DFT results

compound; space group; case; functional; remark; result
Ir3O8Ti; C2/m; -; PBEsol; -; "shortest Ir nearest-neighbour distance 1.951 angstrom; distance from iridium to the furthest atom in its first coordination sphere 2.011 angstrom"
IrO4Ru; Cmmm; biaxial ε∥ = -0.8%, (010) plane; r²SCAN; doubtful; shortest Ir nearest-neighbour distance 1.969 angstrom
Co3Ir4Ru; P2; -; PBEsol; -; "shortest Ir nearest-neighbour distance 2.583 angstrom; distance from iridium to the furthest atom in its first coordination sphere 2.684 angstrom"
IrO8Ru3; P2/m; -; PBE; -; "shortest Ir nearest-neighbour distance 1.974 angstrom; distance from iridium to the furthest atom in its first coordination sphere 2.006 angstrom"
Ir2PtSi4Ti; Pm; -; PBEsol; -; "shortest Ir nearest-neighbour distance 2.362 angstrom; distance from iridium to the furthest atom in its first coordination sphere 3.042 angstrom"
Co3IrRh2; Cm; -; PBEsol; -; "shortest Ir nearest-neighbour distance 2.512 angstrom; distance from iridium to the furthest atom in its first coordination sphere 2.651 angstrom"